SnPtS2Te2 (P3m1) (+1% biaxial strain in the (0001) plane) was studied in mBEEF, where its electronic density of states near the Fermi level (within about 0.2 eV) equals 0.257 states/eV per atom. Ba₂N₂Br (C2/c) was studied in DFT-r2SCAN, where its volume equals 25 A^3/atom. Within PET-OMat-S (machine-learned potential), Cd₆ZnTe₇ (R3m) (remark: without LO-TO splitting) is found to have a top zone-centre optical mode of 171 cm-1. Within DFT-HSE06, VZr₂S₃Se₃ (P3m1) is found to have a maximum site-projected spin moment of 1.394 Bohr magnetons. matlockite-type BaFCl (P4/nmm) (+3.6% shear strain between [001] and [110]) was studied in HSE12s, where its calculated Eg^dir equals 6.904 eV, its elastic strain energy equals 1.937 meV atom⁻¹ and its shearing stress equals 0.741 GPa. Sr₂AgAuO₄ (C2/m) (ε_biax = +1% in the (100) plane) was studied in DFT-r2SCAN, where its elastic strain energy equals 1.282 meV atom⁻¹ and its half-trace of the in-plane stress tensor (compression negative) equals 1.322 GPa. Within DFT-PBEsol, ordered Mg₀.₂₅Zn₀.₇₅Se₀.₇₅Te₀.₂₅ (P3m1) (ε_biax = -0.5% in the (11-20) plane) (remark: without LO-TO splitting) is found to have a top zone-centre optical mode of 304 cm-1. Within DFT-PBEsol, chalcopyrite cadmium germanium arsenide (+3% uniaxial deformation along [110], cell otherwise fixed) is found to have an elastic strain energy of 7.059 meV atom⁻¹ and a uniaxial stress (tension positive) of 2.934 GPa. InGaTe3 (Cmc21) was studied in r2SCAN+D3(BJ)+SOC, where its volume equals 32 A^3/atom. Within DD-r2SCANH, Na₂CuRhCl₆ (R3) is found to have a calculated bandgap energy of 3.7 eV. Mg₂NiAg (Fm-3m) was studied in DFT-HSE06, where its calculated bandgap energy equals 0.0 eV. Within DFT-r2SCAN, SrIrNiP₂ (I-4m2) is found to have a formation energy from the elements of -0.9 eV/atom.